Si on As's site with added H near the interface of Al2O3 on As-terminated In0.5Ga0.5As(001), 3.8 Å into the In0.5Ga0.5As from interface 1, the upper As-terminated (001) face of In0.5Ga0.5As against Al2O3 / DFT (r2SCAN) (remark: one site in one model; shallow levels aren't counted) / sole stable charge state within the In0.5Ga0.5As band gap 0.00 e